Computed values

Compound & Symmetry & Functional & Formation enthalpy [eV/atom] \\
\hline
Co$_{5}$Si$_{3}$ & Cmmm, #65 & PET-OMat-S (machine-learned potential) & -0.5 \\